DFT results

We ran PBE on RuFeSr2O6 (space group I4/m, No. 87) and found that its density is 5.78 g/cm³, its energy above competing phases is -8 meV/atom and its cohesive energy is 5.26 eV/atom.